| Compound | Case | Theory | Remark | Bader charge of the reacting O atom at the transition state [e] | Bader charge of the reacting H atom at the transition state [e] | Bader charge of the reacting Ru atom at the transition state [e] | Bader charge of the reacting C atom at the transition state [e] |
|---|---|---|---|---|---|---|---|
| amorphous SiO2 film surface with an areal OH density of 4.1/nm² | reaction O-H* + Ru(tmm)(CO)3 → O-Ru(CO)3(tmm·H)* (Ru(tmm)(CO)3 = tricarbonyl(trimethylenemethane)ruthenium) at a full inhibitor layer of (dimethylamino)dimethyl(3,3,3-trifluoropropyl)silane (bound by SiMe2(C2H4CF3)(NMe2) + H* → SiC5H10F3* + C2H7N; 2.1 per nm²), less one molecule per cell,, 1.45 nm² surface unit cell | r²SCAN+rVV10 | one patch of a glass that a learned potential made; the slab has a lower form | -1.50 | 0.31 | 0.98 | -0.20 |